Simulation summary

Task: estimate the optB88-vdW result for a (110) film of Ru4RhAl5 (about 9 Å thick ({310} on the underlying cubic axes), with In for the outermost Al).
Answer: work function 4.38 eV

Q: What does DFT (r2SCAN) give for the (100) face of V₇Cr in #139 (8.3 Å thick)?
A: The surface energy σ is 2.70 J m-2.